First-principles data

Compound & System & Theory & Remark & Result \\
\hline
amorphous HfO2 with 6.7 OH per nm² & dicarbonyl(cyclopentadienyl)cobalt adsorbed, 1.19 nm² cell & transition-state theory on r2SCAN+rVV10 & not checked against measurements; one patch of a glass that a learned potential made & Arrhenius activation energy of molecular desorption (250 °C) 0.90 eV; log10 of the prefactor of molecular desorption in s⁻¹ (250 °C) 17.9; log10 of the rate constant of molecular desorption in s⁻¹ (150 °C) 7.1; log10 of the rate constant of molecular desorption in s⁻¹ (250 °C) 9.2; log10 of the rate constant of molecular desorption in s⁻¹ (350 °C) 10.6; log10 of the rate constant of molecular desorption in s⁻¹ (450 °C) 11.5 \\
NH-covered TiN(111) with one group on every site that the next nitrogen layer would occupy & reaction N-H* + MoOCl4 → N-MoOCl3* + HCl, 0.93 nm² supercell & rev-vdW-DF2//r2SCAN+rVV10 & r2SCAN+rVV10 missed its lab check on barriers; crowded by its periodic images; its electronic state is in doubt; the adsorbed molecule is an ion; the path was followed in a higher electronic state; the saddle may be that of another motion & activation barrier (from the adsorbed state) 2.17 eV \\